Calculated properties

Li₉NTe₃ in No. 221; HLE16; extinction coefficient at 193 nm: 2.172; long-wavelength refractive index (mean over directions): 2.158; birefringence (extraordinary less ordinary index): 0.000